DFT results

LAK on r2SCAN geometries predicts that an O atom (bonded to 2 Ga and 1 Zn; to 1 In, 1 Ga and 1 Zn without the defect; 2.17 Å from the defect) at an O vacancy (charge +2; the missing O was bonded to 1 Ga and 2 Zn; nearest metals Zn at 2.2 Å, Ga at 2.3 Å, Zn at 2.5 Å, Zn at 3.1 Å and Ga at 3.7 Å) in low-density amorphous structure of InGaZnO4 at 5.53 grams per cubic centimetre (remark: such values missed their lab check; a learned potential made the glass) has a NQCC C_Q for ¹⁷O of 5.81 MHz.